First-principles data

When Bi3InO6 (R-3, no. 148) is calculated with GW (G₀W₀@r2SCAN), the calculated widest gap near the Fermi level is 3.244 eV and the calculated gap between filled and empty levels is 3.244 eV.
We ran r2SCAN on the neutral point defect V_Zn (4-fold site) in Zn2HfO4 (Imma, no. 74) (28-atom cell) (remark: doubtful) and found that its net spin moment of the cell is 2 μB.
When the (0 1 0) surface of RbO2F2 (C2/m, no. 12) (8.8 Å film) is calculated with PBEsol, the ionization potential is 6.06 eV.
When the point defect Si_C in Zr2AuC (P63/mmc, no. 194) (1 in 8) is calculated with r2SCAN, the substitution energy is 2.06 eV.
We ran MACE-MPA-0 (machine-learned potential) on UReO6 (P4/mmm, no. 123) and found that its volume is 16.1 Å³ per atom.
We ran PBEsol on Sc6Ru3Ir2 (Immm, no. 71) and found that its bulk modulus is 138 GPa.
We ran vdW-DF-cx on the (11-20) surface of Ag3Cu (R-3m) (5.6 Å film) and found that its calculated band gap is 0.00 eV.
When the point defect Ru_Si in B20 iron monosilicide (1 in 16) is calculated with SOGGA (remark: doubtful: the moment doesn't fit the electron count, so bands are partly filled on this k-mesh), the net spin moment of the cell is 13.86 μB and the largest spin moment on one atom is 1.705 μB.
We ran SG4 on ordered Mo3Sb0.5As0.5 (Pm-3, no. 200) and found that its longitudinal speed of sound in a polycrystal is 6.090 km/s, its transverse speed of sound in a polycrystal is 3.144 km/s and its elastic Debye temperature is 420.1 K.
We ran PBEsol on Li5AgI6 (P31m, no. 157) and found that its static permittivity is 5.2.
When the (0 1 0) surface of Pb5SSe2Te2 (C2/m, no. 12) (6.6 Å film) is calculated with HSEsol, the electron affinity is 4.34 eV.
When a neutral Sn-on-Ta antisite (6-fold site) in Ta4B3Sn (P63/mmc) (48-atom cell) is calculated with HISS, the density of states within about 0.4 eV of the Fermi level is 0.205 states/eV per atom.
We ran HSE06 on BaCa2RuFe2O9 (P3m1) and found that its density of states within about 0.4 eV of the Fermi level is 0.073 states/eV per atom, its spin polarisation near the Fermi level is 93.43 % and its largest spin moment on one atom is 3.897 μB.
When Fe5Co4Ni (P4/m) is calculated with HSE06, the density of states within about 0.2 eV of the Fermi level is 0.261 states/eV per atom, the spin polarisation near the Fermi level is -11.50 % and the largest spin moment on one atom is 3.432 μB.
When a neutral Si vacancy (14-fold site) in HfMoSi4 (P4/mmm) (24-atom cell) is calculated with LDA, the density of states within about 0.4 eV of the Fermi level is 0.456 states/eV per atom.
When the neutral point defect V_Mg in MgTi2C (P63/mmc, no. 194) (32-atom cell) is calculated with r2SCAN, the density of states within about 0.4 eV of the Fermi level is 0.689 states/eV per atom.
We ran HSE12s on CaBiS2Br (C2/m, no. 12) and found that its calculated smallest direct gap is 2.864 eV.
We ran AM05 on the neutral point defect F_i in CaAgF4 (C2/c, no. 15) (24-atom cell) (remark: doubtful) and found that its net spin moment of the cell is 0.006 μB and its largest spin moment on one atom is 0.002 μB.
We ran CAM-B3LYP on MgMnVP2O8F2 (P-1) and found that its calculated gap between filled and empty levels is 3.949 eV and its largest spin moment on one atom is 3.588 μB.
We ran SevenNet-l3i5 (machine-learned potential) on the point defect Pb_In (site 2 of 2) in In2Ga4BP7 (Cm, no. 8) (1 in 4) and found that its substitution energy is 1.15 eV.
We ran HSE06 on the point defect S_O (site 1 of 2) in Na3Ca2TaO6 (Fddd, no. 70) (1 in 12) and found that its calculated widest gap near the Fermi level is 4.668 eV and its calculated gap between filled and empty levels is 4.668 eV.
When the point defect Ge_Sb (site 1 of 3) in In2Al2PSb3 (Pm, no. 6) (1 in 12) is calculated with HSE06 (remark: doubtful), the substitution energy is 0.70 eV.
When the (1 0 0) surface of FePt3 (I4/mmm, no. 139) (5.8 Å film) is calculated with LDA, the work function is 5.42 eV.
When Pb5SnS5Se (Pm, no. 6) is calculated with r2SCAN, the lattice constant a is 7.358 Å, the lattice constant b is 4.230 Å and the lattice constant c is 10.39 Å.